1. FeNb3Zr2 [R-3m], Co_Fe defect, 1 in 4: HSE06 density of states within about 0.4 eV of the Fermi level 0.647 states/eV per atom
2. tungsten diphosphide (WP2) [C2/m], Cl_P defect (8-fold site), 12.5% Cl: r2SCAN density of states within about 0.4 eV of the Fermi level 0.322 states/eV per atom
3. PdBiTe [P213]: vdW-DF3-opt1 density of states within about 0.4 eV of the Fermi level 0.442 states/eV per atom
4. SnGaPtBaGe [Aem2]: HSE12s density of states within about 0.4 eV of the Fermi level 0.295 states/eV per atom